DFT results

amorphous SiO2 with 1.4 free OH per nm², etch step (*O)3SiF + HCl(g) → (*O)2SiClF + *OH (HCl breaking the Si-O back bond), at the Si that starts bonded to F at 1.58, O at 1.63, O at 1.63 and O at 1.65 Å, whose 1.65 Å bond breaks, 1.45 nm² cell by r2SCAN+rVV10 (remark: not checked against measurements; one patch of a glass that a learned potential made; one site of one small amorphous model; the surface is metastable, as it has a lower form) => E_ads of the reactant (negative if bound) -0.48 eV
Si(001)-(2×1)-H surface, reaction SiH4(g) + H* → SiH3* + H2(g) (exchange with a surface group; the two bonds swap partners) at a surface Ge atom next to Si, 2.36 nm² surface cell by rev-vdW-DF2//r2SCAN+rVV10 (remark: not checked against measurements) => reactant adsorption energy (negative if bound) -0.19 eV, reaction energy from separated reactants to separated products -0.33 eV, energy change from separated reactants to products still adsorbed on the surface -0.37 eV, desorption energy of the gaseous product 0.04 eV
otherwise H-passivated Si(110) surface, reaction SnH4(g) → SnH3* + H* (dissociative adsorption) at two bonded surface atoms (bare Si and bare Si), 1.25 nm² surface cell by RPBE//r2SCAN+rVV10 (remark: not checked against measurements) => reactant adsorption energy (negative if bound) -0.02 eV, reaction energy ΔE, separated reactants → product -1.94 eV
β-Si3N4(0001), surface coverage 6.0 NH2 nm⁻² and 6.0 NH nm⁻², reaction N-H* + SiMe3(NMe2) → N-SiMe3* + HNMe2 (first ligand exchange), 1.50 nm² surface cell by RPBE//r2SCAN+rVV10 (remark: not checked against measurements) => reactant adsorption energy (negative if bound) 0.26 eV, reaction energy from separated reactants to separated products 0.13 eV, energy change from separated reactants to products still adsorbed on the surface 0.31 eV, desorption energy of the gaseous product -0.18 eV